First-principles data

Within MS1, ZnPb$_{3}$SSe$_{3}$ (Amm2) is found to have a volume of 28.2 Å³ per atom.

ZrGe (Cmcm) was studied in SCAN, where its volume equals 18.6 Å³ per atom.